Simulation summary

| crystal | space group | system | theory | remark | ionization potential [eV] |
|---|---|---|---|---|---|
| monoclinic ordered W₀.₅Mo₀.₅SSe | Cm, #8 | ultrathin sheet, number of layers: 3 | DFT-PBEsol | - | 5.1 |
| monoclinic PtS₂Se₂Zr | Pm, #6 | ultrathin sheet, 1L | HSE06@PBE | doubtful | 6.2 |
| CdSiAs2 | - | (11-20) film, about 8 Å thick (on the ordered crystal's own axes), with Bi for the outermost As | DFT-r2SCAN | - | 4.6 |
| geikielite (magnesium metatitanate) | - | (0001) slab, d_slab = 9.2 Å | DFT-PBEsol | - | 6.0 |
| (112̄0)-oriented hexagonal NaPSn surface | P6₃mc, #186 | d_slab = 9.8 Å | PBE0@PBE | - | 4.4 |
| zinc sulphide (ZnS) | - | (110) surface slab, ~10 Å thick, outermost S replaced by Se | DFT-PBE | - | 5.7 |
| (100)-oriented orthorhombic As₃GaIn₂ surface | Imm2, #44 | d_slab = 6.3 Å | DFT-PBEsol | - | 4.9 |
| (100)-oriented monoclinic ordered Ge₀.₂₅Si₀.₇₅ surface | C2, #5 | slab thickness 10.1 Å, H-passivated | DFT-r2SCAN | - | 4.4 |
| (001)-oriented orthorhombic CuS₃Ta surface | Pnma, #62 | d_slab = 5.8 Å | AM05 | - | 5.4 |
| (112̄0)-oriented rhombohedral Pb₄Se₅Sn surface | R3̄m, #166 | d_slab = 4.3 Å | DFT-r2SCAN | - | 4.8 |
| (010)-oriented orthorhombic distrontium silicide surface | - | d_slab = 7.7 Å | DFT-PBEsol | - | 2.2 |
| (100)-oriented tetragonal ordered PbS₀.₅Se₀.₅ surface | P4/nmm, #129 | d_slab = 8.6 Å | DFT-HSE06 | - | 4.9 |
| GeZrO4 | Cmmm | (010) surface, 6.7 Å film | HSE06@PBE | - | 8.8 |
| (101̄0)-oriented trigonal Ca₂F₆Sr surface | P3̄m1, #164 | d_slab = 6.8 Å | DFT-r2SCAN | - | 7.9 |
| (112̄0)-oriented trigonal CGeSi₂ surface | P3m1, #156 | d_slab = 6.8 Å | DFT-PBE | - | 4.4 |
| portlandite CaH₂O₂ | - | ultrathin sheet, 1L | PBEsol+D3(BJ) | - | 4.9 |